Crystal, Space group, Case, Method, Remark, Result
4H-silicon carbide, -, "C on the Si site complexed with a Mg-on-Si substitution, 4H polytype, charge +1, Cs symmetry, local vibrational mode: the highest of 4, mainly a stretch of C-C", PBEsol at r2SCAN's lattice, the ground state's spin is unsure, ν_harm 1213 cm^-1
Co (cobalt), P63/mmc, "free-standing 1.19 nm thick (0001) film, 6 atomic layers, with 9.6 H atoms/nm² adsorbed in an ordered layer on the top face, 300 K, current along [1-100]", RPBE on rescaled PBEsol geometries, not checked against measurements; for the clean film: a lower magnetic state may have been missed, ballistic conductance ratio G/G_clean (same crystallographic direction) 0.954
C (carbon), Fd-3m, "Mg substitutional complexed with a H interstitial defect, charge 0, spin 1/2, about Cs symmetry, nucleus: C with 4 C at 1.47 to 1.56 Å, 1.47 Å from the atom with the most spin, mean of 2 alike", r2SCAN on HSE06 geometries, in a test radical the isotropic part was over 25% off the all-electron value, carbon-13 contact hyperfine coupling -9.98 MHz; b(¹³C) (where A∥ = a + 2b) 2.25 MHz
amorphous In-Ga-Zn oxide (In:Ga:Zn = 5:1:6), -, "Zn atom (bonded to 5 O; 3.38 Å from the defect) at interstitial H (charge -1; as H on metal; nearest metals Zn at 1.6 Å, In at 2.0 Å, In at 3.3 Å, In at 3.3 Å and Zn at 3.4 Å)", r²SCAN, such values missed their lab check; a learned potential made the glass; usually not the lowest form at this charge, ⁶⁷Zn quadrupolar coupling constant C_Q -4.7 MHz; ηQ 0.61
InP, F-43m, "interstitial Li at the P core of the 90° Shockley partial, Burgers vector 1/6⟨112⟩, line along ⟨110⟩, glide plane (111), core structure: glide set, with the double-period reconstruction, one defect per 16.7 Å of line", r²SCAN, -, "d_min(Li–X) in bulk, X = any neighboring atom, charge state +1 2.54 Å; q_Löwdin(Li), bulk, defect charge +1 0.75 e"
reactant complex of the gas-phase oxidative addition MoHCp(CO)2 + HI → MoH2CpI(CO)2, -, singlet, PBE0-D3(BJ)//ωB97X-D3(BJ), not checked against measurements, enthalpy relative to the separated reactants at 298 K -88.4 kJ/mol
"initially bare Si(111), with adatoms and rest atoms (2×2), after adsorbing 3.9 Br per nm²", -, "removal of one surface atom as SiBr2(g), 1.53 nm² cell", RPBE//r2SCAN+rVV10, not checked against measurements; an upper bound, "E_rem, lowest value among the sites found, any ligands sourced from the surface 3.50 eV"
AlP (aluminium phosphide), F-43m, "in shear on (111) along [1-10], other stresses relaxed", r²SCAN, -, strain normal to the shear plane at 1.4% shear strain 0.0 %; strain normal to the shear plane at 3.5% shear strain 0.0 %; strain normal to the shear plane at 7% shear strain 0.0 %; strain normal to the shear plane at 10.5% shear strain 0.1 %; strain normal to the shear plane at 14% shear strain 0.1 %; strain normal to the shear plane at 17.5% shear strain 0.0 %
HfZrO4 (HZO), Pc, "Sr-on-Hf substitution complexed with a Ta-on-Hf substitution, polar orthorhombic phase, Hf and Zr in alternate (001) planes, charge -2, spin 1/2, about C1 symmetry, nucleus: Zr with 7 O at 2.07 to 2.23 Å, 3.44 Å from the atom with the most spin", PBEsol on HSE06 geometries, -, integrated spin magnetization in the atom's Voronoi volume 0.031 electrons
gas-phase DEA channel NbF5(py) + e⁻ → NbF5⁻ + py, -, py: pyridine, ωB97M-V//ωB97X-D3(BJ), not checked against measurements, thermodynamic threshold energy at 0 K -0.64 eV
the second transition state in the aqueous cleavage of the In-N bond of InCl2(H2O)-NHIn(OH)2(H2O) (a cluster model of InN) by HF, -, "3 further explicit waters, etchant at 1 mol/L, a path on which the metal first binds the new group; at this point: In-N breaks and H transfer", B3LYP-D4/C-PCM, -, In(central)–N(leaving) bond length 2.886 Å; magnitude of the imaginary frequency ν‡ 171 cm^-1
zircon-type ZrSiO4, -, "N-on-O substitution, charge +3, spin 1, about C1 symmetry, nucleus: Zr with 8 O at 2.02 to 2.71 Å, 3.68 Å from the atom with the most spin", r2SCAN on HSE06 geometries, "this charge is never the stable one; a lower, rearranged state exists; the isotropic part lacks core polarization; in a test radical the isotropic part was over 25% off the all-electron value", anisotropic component (A∥ − A_iso)/2 of the ⁹¹Zr hyperfine tensor -0.62 MHz
the reaction AlH3F* + RuF4* → RuHF4* + AlH2F* on Al/Ru-terminated RuAl(110), -, -, rev-vdW-DF2, this method puts whole depositions too far uphill, ΔE_rxn (species adsorbed separately) -0.23 eV
Mo (molybdenum), Im-3m, "ordered alloy with Cu on 1 of 16 Mo sites, neutral Mo15Cu cell of symmetry Pm-3m, in tension along [100], other stresses relaxed", r²SCAN, not checked against measurements; earlier instabilities weren't tested, ideal tensile strength (first maximum of the true stress) 25.1 GPa; ε_eng at peak tensile stress 12.5 %; change in ideal tensile strength relative to the pure host -20.4 %
ferroelectric orthorhombic hafnium dioxide, -, "La-on-Hf substitution complexed with the O vacancy, in its lowest form at each charge", HSE, the supercell may bias an open shell's anisotropy; not checked against measurements, "hydrostatic strain-induced shift in formation energy for charge state q = 0 at ΔV/V = -1.5% 181 meV; hydrostatic strain-induced shift in formation energy for charge state q = 0 at ΔV/V = +1.5% -183 meV; ΔE_form (-2% biaxial strain, (001) plane, q = 0) 274 meV; ΔE_form (+2% biaxial strain, (001) plane, q = 0) -310 meV; ΔEf (q = 0) at -1% strain under uniaxial stress along [100] 50 meV; ΔEf (q = 0) at +1% strain under uniaxial stress along [100] -52 meV"
β-Si3N4(0001) with 6.0 NH2/nm² and 6.0 NH/nm², -, "band of the N-H stretch of hydrogen-bonded NH2 bonded to Hf and Si (one mode per cell) at the reacting site after the step N-HfCl2(NH2)* + NH3 → N-HfCl(NH2)2* + HCl (earlier: HfCl4 binds at N-H and loses Cl as HCl, then NH3 replaces the grafted group's Cl with NH2, releasing HCl), 1.5 nm² cell", GGA-PBEsol, not checked against measurements; the product may have lower forms, infrared band strength per cell for out-of-plane polarisation 17 km/mol
gas-phase dissociative electron attachment e⁻ + W(CO)5(SMe2) → W(CO)4(SMe2)⁻ + CO, -, -, PBE0-D3(BJ)//ωB97X-D3(BJ), not checked against measurements, thermodynamic threshold energy at 0 K 0.43 eV
Dy2O3, Ia-3, "Ag on Dy's site, on the 8a site with 6 O neighbours at a mean 2.28 Å, in the growth that favours it most, with chemical potentials relative to the elements of 0 eV for Ag and -7.83 eV for Dy", r2SCAN with HSE06 band edges, an unsure finite-size correction; the guest's 4f shell is frozen; not checked against measurements, charge-state -4 formation energy (EF at the VB maximum) 18.49 eV
α-cristobalite SiO2(101) surface with 4.9 single silanols/nm², -, "etch step (*O)2(*S)SiF + H(g) → (*O)2SiHF + *S• (H• breaking the Si-S back bond, from the Si side; S in place of one of the site's O neighbours), 1.63 nm² cell", HSE06-D3(BJ)//r2SCAN+rVV10 with a CCSD(T) cluster correction, not checked against measurements, adsorption energy E_ads before reaction (negative = exothermic) -0.01 eV; reaction energy from separated reactants to product 0.31 eV
amorphous In-Ga-Zn-O (In:Ga:Zn = 4:1:1), -, "Zn atom (bonded to 4 O at 1.86 to 2.04 Å), defect-free, quenched sample 6", r²SCAN, such values missed their lab check; a learned potential made the glass, ⁶⁷Zn quadrupolar coupling constant C_Q -26.0 MHz; ηQ 0.38
"iridium (100) surface, bare before adsorption, with 3.4 × 10¹⁴ S atoms/cm² adsorbed", -, 1.18 nm² cell, r2SCAN+rVV10, from a provisional projection, "initial mean ICOHP of intact Ir–Ir backbonds, surface Ir later bonded to 1 added S -1.62 eV; mean ICOHP of remaining iridium–iridium back bonds after the modification at surface Ir attached to 1 added S -1.50 eV"
amorphous indium-gallium oxide (1:1 In:Ga), -, "Ga atom (neighbours O at 1.80, 1.82, 1.85 and 1.93 Å; nearest metal In at 3.00 Å; 3.06 Å from the defect) at interstitial H (charge +1; as a hydroxyl; nearest metals In at 2.5 Å, Ga at 2.5 Å, Ga at 2.7 Å, Ga at 3.1 Å and Ga at 3.1 Å)", r2SCAN ΔSCF, "not checked against measurements; a learned potential made the glass; includes a lasting rearrangement of the glass; without the cell's charged background, about 0.2 eV higher per unit of positive charge", Ga 2p core-level shift (CLS) from the mean Ga binding energy in the pristine film 0.61 eV
cyclo-CH2CH2CH2CH2CH2CH2CH2CH adsorption structure on Pt(111), -, -, optB88-vdW//rev-vdW-DF2, the same calculation in rev-vdW-DF2 missed its lab check, formation energy relative to CH4(g) and H2(g) 4.92 eV
HfSiO4 in non-crystalline form, -, "reaction Hf-O + HBr → Hf-Br + H-O of one molecule with one Hf-O bond, at one 2.11 Å bond picked as typical, with the attacked Hf bonded to 6 O, and the leaving O to 1 Si and 2 Hf at angles of 92° and 135° to the bond", r2SCAN+rVV10, this method missed its lab check on reaction energies; a learned potential made the glass; other bonds change too; the search is unsure in glasses with a metal; the attacked bond doesn't fully break, reaction Gibbs energy at 25 °C and 1 bar partial pressure of each gas 1.76 eV; reaction Gibbs energy at 400 °C and 1 bar partial pressure of each gas 2.39 eV; reaction Gibbs energy at 900 °C and 1 bar partial pressure of each gas 3.20 eV
polar orthorhombic (Pca21) HfO2 with Sr on 6.25% of the cation sites and Mo on 6.25% of the cation sites, -, "stress-free, one quasi-random Hf28Sr2Mo2O64 cell", LDA, not checked against measurements, lattice parameter a 5.195 Å; b-axis lattice parameter 5.008 Å; c-axis length 5.030 Å
wurtzite AlN, P63mc, "Li on Al's site next to Zn on Al's site, charge -1, spin 1, about Cs symmetry, nucleus: N with 3 Al at 1.85 to 1.86 Å and 1 Zn at 2.04 Å, 5.19 Å from the atom with the most spin", r2SCAN on HSE06 geometries, -, quadrupolar coupling constant CQ for nitrogen-14 1.20 MHz; integrated spin magnetization in the atom's Voronoi volume 0.102 electrons
Ge(111):H with one H per top Ge, -, "etch step (*Ge)SiF3 + F(g) → *Ge• + SiF4(g) (F• breaking the last Si-Ge back bond, from the Si side), 1.25 nm² cell", RPBE//r2SCAN+rVV10, r2SCAN+rVV10 missed its lab check on barriers; its electronic state is in doubt; no saddle was found; semilocal DFT tends to lower or remove radicals' barriers, "overall energy barrier, desorption included (largest energy rise from any state to any later state) 0.00 eV"
La2Si2O7 in non-crystalline form, -, "reaction Si-O + H2 → Si-H + H-O of one molecule with one Si-O bond, at one 1.63 Å bond picked as typical, with the attacked Si bonded to 4 O, and the leaving O to 1 Si and 2 La at angles of 103° and 134° to the bond", PBE0-D3(BJ) on r2SCAN+rVV10 geometries, "barely checked against measurements; a learned potential made the glass; other bonds change too; probably about 0.2 eV too low, to judge by coupled cluster on molecules; the search is unsure in glasses with a metal; the highest of 2 saddles", E(TS) − E(free molecule) − E(empty glass) 2.40 eV
amorphous gallium-zinc oxide (5:1 Ga:Zn), -, "O atom (bonded to 3 Ga; 2.20 Å from the defect) at an O vacancy (charge +2; the missing O was bonded to 2 Ga and 1 Zn; nearest metals Ga at 1.6 Å, Ga at 2.4 Å, Zn at 2.8 Å, Ga at 3.4 Å and Ga at 3.6 Å)", HSE06 on r2SCAN geometries, such values missed their lab check; a learned potential made the glass, ¹⁷O C_Q 4.92 MHz
clean GaSb(110) surface, -, "reaction GaCl(g) → GaCl* (adsorption of a growth species), 1.58 nm² cell", RPBE//r2SCAN+rVV10, not checked against measurements, Ead (< 0 for a bound adsorbate) -0.45 eV
Au (gold), Fm-3m, dissolved Li, r²SCAN, this method missed its lab check on differences between solutes, "activation energy for vacancy-mediated diffusion at equilibrium, referenced to the most stable site 0.98 eV"
InGaAs2, -, "recoiling In atom, CuAu-ordered zinc blende structure, bonded to 4 As, 144-atom cell at 0 K, kicked along [0.59 -0.24 1], 47° from pointing at a bonded neighbour, on a line that passes 1.1 Å from the As atom 4.7 Å ahead, one trajectory after a recoil of 13.1 eV", r2SCAN molecular dynamics, -, E_pot(t = 76.1 fs) − E_pot(perfect crystal) 7.27 eV; E_pot(t = 111.08 fs) − E_pot(perfect crystal) 7.94 eV; E_pot(t = 169.88 fs) − E_pot(perfect crystal) 9.78 eV; E_pot(t = 252.38 fs) − E_pot(perfect crystal) 9.08 eV; E_pot(t = 376.92 fs) − E_pot(perfect crystal) 7.75 eV; E_pot(t = 556.92 fs) − E_pot(perfect crystal) 8.12 eV